First-principles data

Compound	Space group	Case	Method	Work function φ [eV]
Sc2OsRh	Fm-3m	(331) surface	DFT (PBEsol)	3.96
LaAg₂Al₂(100) surface	P4/nmm, No. 129	-	r2SCAN meta-GGA	3.83
NbNiSi(001) surface	Pnma, No. 62	spin polarization neglected	r²SCAN+rVV10	4.21
Th₂Al₃Si₄(111) surface	Cmce, No. 64	-	r2SCAN meta-GGA	4.21